Simulation summary

Crystal; Case; Functional; Remark; Result
amorphous HfO₂ film surface with an areal OH density of 6.7/nm²; "reaction [C4H10N]* + HfCl4 → Cl* + [C4H10N]HfCl3 at a full inhibitor layer of butylamine (bound by BuNH2 + OH* → C4H10N* + H2O; 4.2 per nm²), 1.19 nm² supercell"; HSE06-D3(BJ)//r2SCAN+rVV10; "not checked against measurements; one patch of a glass that a learned potential made"; "transition-state energy (relative to the separated reactants) -0.10 eV; activation barrier (from the adsorbed state) 0.82 eV; reaction energy (from the separated reactants to the adsorbed products) -0.47 eV; reaction energy (from the separated reactants to the separated products) 0.25 eV"
bare tungsten(110); "reaction SiH2(NEt2)2 → SiH2(NEt2)* + NEt2* (SiH2(NEt2)2 = bis(diethylamino)silane) at a full inhibitor layer of (dimethylamino)trimethylsilane (bound by SiMe3(NMe2) → SiC5H14N* + ½ H2; 2.0 per nm²), 1.48 nm² supercell"; r2SCAN+rVV10; "not checked against measurements; other bonds change too; the inhibitors move aside, over an unknown barrier; the top may be a constrained point on the way into the layer"; "transition-state energy (relative to the separated reactants) -0.39 eV; shift of the transition-state energy by the inhibitor (inhibited less uninhibited surface, each at its best site) 3.27 eV"
amorphous SiO2 with 4.1 OH per nm²; reaction OH* + phenol → OPh* + H2O, 1.45 nm² cell; ωB97M-V//r2SCAN+rVV10; "r2SCAN+rVV10 missed its lab check on barriers; one patch of a glass that a learned potential made; the slab has a lower form"; transition-state energy (relative to the separated reactants) 0.42 eV
bare ruthenium(0001); "reaction SiH2(NEt2)2 → SiH(NEt2)2* + H* (SiH2(NEt2)2 = bis(diethylamino)silane) at a full inhibitor layer of aniline (bound by aniline → C6H6N* + ½ H2; 1.9 per nm²), less one molecule per cell,, 1.57 nm² supercell"; rev-vdW-DF2//r2SCAN+rVV10; "not checked against measurements; from a constrained structure, not a true saddle"; transition-state energy (relative to the separated reactants) -3.27 eV
amorphous Al₂O₃ film surface with an areal OH density of 7.2/nm²; "reaction O-H* + MoO2Cl2 → O-MoO2Cl* + HCl at a full inhibitor layer of 2,2,6,6-tetramethyl-3,5-heptanedione (enol) (bound by Hthd + OH* → C11H19O2* + H2O; 1.8 per nm²), less one molecule per cell,, 1.11 nm² supercell"; r2SCAN+rVV10; "not checked against measurements; one patch of a glass that a learned potential made; the slab has a lower form"; "transition-state energy (relative to the separated reactants) -0.99 eV; activation barrier (from the adsorbed state) 0.67 eV; reaction energy (from the separated reactants to the adsorbed products) -1.30 eV; reaction energy (from the separated reactants to the separated products) -0.86 eV"
bare Cu(111); "reaction Hf(NEtMe)4 → Hf(NEtMe)3* + NEtMe* (Hf(NEtMe)4 = tetrakis(ethylmethylamido)hafnium) at a full inhibitor layer of pyridine (bound by pyridine → C5H4N* + ½ H2; 4.7 per nm²), less one molecule per cell,, 1.48 nm² cell"; rev-vdW-DF2//r2SCAN+rVV10; "not checked against measurements; from a constrained structure, not a true saddle"; "transition-state energy (relative to the separated reactants) 2.31 eV; activation barrier (from the adsorbed state) 3.20 eV; shift of the transition-state energy by the inhibitor (inhibited less uninhibited surface, each at its best site) 3.17 eV"
amorphous Si₃N₄ surface with 4.3 NH₂ nm⁻² and 4.3 NH nm⁻²; "reaction N-H* + MoO2Cl2 → N-MoO2Cl* + HCl at a full inhibitor layer of CF3COOH (bound by CF3COOH + NH2* → C2O2F3* + NH3; 3.4 per nm²), less one molecule per cell,, 1.16 nm² supercell"; r2SCAN+rVV10; "not checked against measurements; its edge-sharing tetrahedra may be unusually reactive; one patch of a glass that a learned potential made; the slab has a lower form"; "transition-state energy (relative to the separated reactants) 0.16 eV; activation barrier (from the adsorbed state) 1.14 eV; reaction energy (from the separated reactants to the adsorbed products) 0.15 eV; reaction energy (from the separated reactants to the separated products) 0.24 eV"
Si₂N₂O in the amorphous state; reaction Si-O + H2 → Si-H + H-O of one molecule with one Si-O bond, for one representative 1.65 Å Si–O bond, attacked Si coordinated by 1 O and 3 N, leaving O by 2 Si, Si–O–Si angle 115°; r2SCAN on r2SCAN+rVV10 geometries; "barely checked against measurements; a learned potential made the glass; probably about 0.2 eV too low, to judge by coupled cluster on molecules"; "transition-state energy (relative to the free gas and the empty glass) 3.24 eV; activation barrier (from the molecule's lowest state beside the bond) 2.63 eV"
TiO₂ in the amorphous state; reaction Ti-O + NH3 → Ti-NH2 + H-O of one molecule with one Ti-O bond, at a typical 2.02 Å bond making Ti–O–Ti angles of 109° and 129°, target Ti bonded to 6 O, leaving O to 3 Ti; r2SCAN+rVV10; "barely checked against measurements; a learned potential made the glass; other bonds change too; probably about 0.2 eV too low, to judge by coupled cluster on molecules; the search is unsure in glasses with a metal; the attacked bond doesn't fully break"; "transition-state energy (relative to the free gas and the empty glass) 2.40 eV; activation barrier (from the molecule's lowest state beside the bond) 0.94 eV"
Si(111) with one H on each top Si atom; etch step (*Si)GeCl3 + H(g) → *Si• + GeHCl3(g) (H• breaking the last Ge-Si back bond, from the Ge side), 1.15 nm² surface cell; HSE06-D3(BJ)//r2SCAN+rVV10 with a ωB97M-V cluster correction; "r2SCAN+rVV10 missed its lab check on barriers; semilocal DFT tends to lower or remove radicals' barriers; the saddle covers only a later part of the step"; transition-state energy (relative to the separated reactants) 0.08 eV
phosphosilicate glass with one P to eight Si (modelled as Si32P4O74); reaction Si-O + HCl → Si-Cl + H-O of one molecule with one Si-O bond, at one 1.62 Å bond picked as typical, with the attacked Si bonded to 4 O, and the leaving O to 2 Si at an angle of 141° to the bond; rev-vdW-DF2 on r2SCAN+rVV10 geometries; "barely checked against measurements; the glass is a bond-switching model; other bonds change too; probably about 0.2 eV too low, to judge by coupled cluster on molecules; the highest of 2 saddles"; "transition-state energy (relative to the free gas and the empty glass) 1.59 eV; activation barrier (from the molecule's lowest state beside the bond) 1.35 eV"
amorphous SiBCN with 8% H (modelled as Si28B24N54C8H10); reaction Si-C + H2 → Si-H + H-C of one molecule with one Si-C bond, lowest found in a search over such bonds; rev-vdW-DF2 on r2SCAN+rVV10 geometries; "barely checked against measurements; the glass is a bond-switching model; this glass's gap and easiest reactions may be those of defects; probably about 0.2 eV too low, to judge by coupled cluster on molecules; the attacked bond doesn't fully break"; transition-state energy (relative to the free gas and the empty glass) 0.87 eV
BSG dielectric containing four boron atoms per 15 silicon atoms (represented by Si₃₀B₈O₇₂); reaction B-O + NH3 → B-NH2 + H-O of one molecule with one B-O bond, at one 1.36 Å bond of the attacked BO3 unit, selected for low transition-state energy, the leaving O bridging 1 B and 1 Si at an angle of 141°; rev-vdW-DF2 on r2SCAN+rVV10 geometries; "barely checked against measurements; the glass is a bond-switching model; probably about 0.2 eV too low, to judge by coupled cluster on molecules"; "transition-state energy (relative to the free gas and the empty glass) 0.34 eV; activation barrier (from the molecule's lowest state beside the bond) 1.32 eV"
bare Mo(110); "reaction Mo(CO)6 → Mo(CO)5* + CO* at a full inhibitor layer of 1,3-dimethylimidazol-2-ylidene (bound by IMe → C5H7N2* + ½ H2; 2.6 per nm²), less one molecule per cell,, 1.54 nm² cell"; optB88-vdW//r2SCAN+rVV10; "not checked against measurements; from a constrained structure, not a true saddle"; "transition-state energy (relative to the separated reactants) -4.10 eV; shift of the transition-state energy by the inhibitor (inhibited less uninhibited surface, each at its best site) 0.22 eV"
wurtzite-structure (B4) CoO(0001) with 5.7 bridging OH per nm², standing in for the native oxide of cobalt; "reaction O-H* + Ru(EtCp)2 → O-Ru(EtCp)* + EtCpH (Ru(EtCp)2 = bis(ethylcyclopentadienyl)ruthenium) at a full inhibitor layer of acetylacetone (enol) (bound by Hacac + OH* → C5H7O2* + H2O; 2.8 per nm²), less one molecule per cell,, 1.40 nm² supercell"; r2SCAN+rVV10; "not checked against measurements; an unconfirmed saddle; other bonds change too"; "transition-state energy (relative to the separated reactants) 2.20 eV; activation barrier (from the adsorbed state) 3.08 eV; shift of the transition-state energy by the inhibitor (inhibited less uninhibited surface, each at its best site) 1.36 eV"
amorphous Ta₂O₅ film surface with an areal OH density of 4.7/nm²; reaction MoOF4 → MoOF3* + F*, 1.27 nm² supercell; HSE06-D3(BJ)//r2SCAN+rVV10; "r2SCAN+rVV10 missed its lab check on barriers; one patch of a glass that a learned potential made; the slab has a lower form"; transition-state energy (relative to the separated reactants) -1.10 eV